Calculated properties

When one Ar atom in a-Si2N2O (at one cell's lowest site, centred 2.67 Å from the nearest atom of the undisturbed glass, closest contact Ar to O 2.79 Å, at rest) is calculated with r2SCAN+rVV10 (remark: a learned potential made the glass), the highest harmonic frequency of the guest (host atoms fixed) is 160 1/cm, the 2nd highest harmonic frequency of the guest (host atoms fixed) is 140 1/cm and the 3rd largest harmonic wavenumber of the guest species with the host immobilized is 100 1/cm. We ran r2SCAN+rVV10 on ZrCp(NMe2)3 adsorbed on bare RuAl(110) (coverage 1.00 per nm², intact) (remark: this method missed its lab check) and found that its E_slab+ads − E_slab − E_ads,free is -3.02 eV. We ran r2SCAN+rVV10 on a surface Al atom (bonded to 3 O, and to O of the adsorbate; 0.5 Å above the adsorbate-free surface's top heavy atom) beside intact adsorbed CO2 on pristine α-Al2O3(0001) (coverage 0.73 per nm²) and found that its minimum Al–O bond length is 1.70 Å, its maximum bond distance r_max(Al–O) is 1.89 Å and its Al–O bond length to the adsorbate is 1.87 Å. When wurtzite AlN with Er on 41.7% of the cation sites (stress-free, one quasi-random Al28Er20N48 cell) is calculated with r²SCAN, the c-axis longitudinal acoustic velocity with piezoelectric stiffening is 6.16 km s⁻¹. We ran PBE0-D3(BJ) on r2SCAN+rVV10 geometries on the reaction Si-Si + HF → Si-F + H-Si of one molecule with one Si-Si bond in a-SiC:H with 42 at.% H (modeled as Si40C44H60) (at one 2.4 Å bond picked as typical, with the attacked Si bonded to 1 H, 1 C and 2 Si, and the leaving Si to 3 C and 1 Si at angles of 89°, 111° and 119° to the bond) (remark: the glass is a bond-switching model; the highest of 2 saddles) and found that its calculated Γ-point band gap of the cell at the transition state is 4.21 eV. We ran r2SCAN+rVV10 on rev-vdW-DF2 geometries on an ordered monolayer of the thiol C8H18S (R-SH → RS* + ½ H2, R = octyl) on adsorbate-free Cu(100) surface (remark: this kind of calculation missed its lab check; without the metal adatoms that real thiolates bind) and found that its optimal packing density among 3.94, 4.51 and 5.26 (lowest energy per molecule) is 3.94 molecules/nm². When dissociative electron capture by gaseous C2H5 to form the CH3⁻ anion and neutral CH2 (parent molecule: ethyl radical) is calculated with PBE0-D3(BJ)//ωB97X-D3(BJ) (remark: not checked against measurements), the reaction threshold energy from thermochemistry at 0 K is 4.33 eV. When [Co(H2O)6]^3+ + C2O4^2- = [Co(C2O4)(H2O)4]^+ + 2 H2O (aqueous) (ligand, in any protonation state: oxalate) is calculated with ωB97M-V/SMD//B3LYP-D4 with 12 explicit outer waters plus a DLPNO-CCSD(T) correction found without them (remark: the same calculation in ωB97M-V/SMD missed its lab check; the method's mean absolute error on like measurements is 2.3 log units; a large T1 diagnostic), the decadic logarithm of the complexation constant at 25 °C is 20.4. When vanadium on the indium site in cubic indium(III) oxide (C2-symmetric In site, charge +2, no free-carrier scattering) is calculated with r2SCAN + T-matrix and Boltzmann transport (remark: this method missed its lab check on dopants that give free carriers; the defect's scattering is probably a little low), the 300 K lattice thermal conductivity at a defect density of 1E17 cm-3 is 13.4 W m⁻¹ K⁻¹, the lattice thermal conductivity (LTC) with 1 × 10^18 defects/cm^3 at T = 300 K is 13.4 W m⁻¹ K⁻¹, the phonon contribution to the thermal conductivity at 300 K with 1 × 10¹⁹ defects per cm³ is 13.1 W m⁻¹ K⁻¹, the κ_latt(300 K) at a defect concentration of 1×10²⁰ cm⁻³ is 11.3 W m⁻¹ K⁻¹ and the κ_ph (T = 300 K, n_def = 1 × 10²¹ cm⁻³) is 6.84 W m⁻¹ K⁻¹. When tetragonal (P42/nmc) HfO2 with La on 12.5% of the cation sites and compensating vacancies on 3.12% of the O sites (stress-free, one quasi-random Hf28La4O62 cell) is calculated with HSE06 on r2SCAN+rVV10 geometries (remark: not checked against measurements; the tetragonal cell is distorted, and is tetragonal only on average; nearer to cubic than to tetragonal), the E_HOMO − E_HOMO(polar Pca2_1 phase), anion-aligned is -0.03 eV and the lowest unoccupied level relative to that of the polar Pca21 phase, aligned at the anions is -0.08 eV. We ran RPBE on vacancy-mediated vanadium diffusion on the molybdenum sublattice in molybdenum (path: the lowest for long-range travel) (remark: a rival form or path lies close; the same calculation in PBEsol missed its lab check) and found that its ΔV_m (> 0 if the migration barrier rises under compression) is 1.2 Å3, its minimum ∂E_m/∂ε_biax over orientations, (110) plane, tensile strain positive is -53 meV/%, its strain derivative of the migration barrier for biaxial strain in the (110) plane (tensile positive), maximum over orientations is 11 meV/% and its strain coefficient of the migration energy under uniaxial tension along [100] is -9 meV/%. When the reaction Ni(iPr-amd)2* → Ni(CH3CH(CH2)NC(CH3)NCH(CH3)CH3)(iPr-amd)* + H* on Al/Ni-terminated NiAl(110) precovered with 8.5 H per nm² (1.64 nm² cell, iPr-amd: N,N'-diisopropylacetamidinate) is calculated with r2SCAN+rVV10//rev-vdW-DF2 (remark: the same calculation in rev-vdW-DF2 missed its lab check on clean surfaces' barriers), the activation energy from the adsorbed reactant is 1.25 eV. When Td-niobium iridium tetratelluride [Pmn21, No. 31] (r2SCAN structure, axes a < b < c) is calculated with HSE06 + Boltzmann transport with a constant mean free path (remark: the same calculation in r2SCAN missed its lab check; without dispersion, so weakly bound layers or chains may lie too far apart; its Fermi surface is small, so slight doping could change this greatly; this method found a gap on its coarse mesh, which may be false; so anisotropic that a polycrystal's value can lie far from the mean), the effective carrier density derived from the magnitude of the averaged Hall coefficient at 295 K is 0.0382 ×10²² cm⁻³ and the Hall-effect mobility at 295 K per nm of carrier mean free path is 4.40 cm2/V·s. We ran LDA on anatase-structured TiO2 ((100) film at -0.5% biaxial strain, space group Imma, the ideal anatase cell's axes, single domain at 0 K and fixed strain) (remark: the same calculation in r2SCAN+rVV10 missed its lab check) and found that its relative permittivity normal to the film between −1 and +1 MV/cm is 56.1, its induced polarization along the film normal at E = 1 MV/cm is 4.88 μC cm⁻² and its energy-storage density W at 1 MV/cm normal to the film is 2.42 J/cm³. We ran RPBE//r2SCAN+rVV10 on the reaction Al* + 3 F* + 3 SiBr4(g) → Al vacancy + AlBr3(g) + 3 SiFBr3(g) at a top Al atom (originally bonded to 5 F) on amorphous AlF3 (1.39 nm² cell) (remark: r2SCAN+rVV10 missed its lab check on which materials etch; one site of one small amorphous model) and found that its overall reaction energy, normalized per atom removed is 1.65 eV. We ran HSE06 on Cr_Si in 4H-silicon carbide (4H polytype, charge 0, spin 1, on the quasi-cubic site of Si, about C3v symmetry, nucleus: Si with 4 C at 1.88 to 1.89 Å, 5.07 Å from the atom with the most spin) (remark: the isotropic part lacks core polarization) and found that its A_iso(²⁹Si) is 1.04 MHz and its ²⁹Si anisotropic hyperfine parameter b (with A∥ = a + 2b) is -0.08 MHz.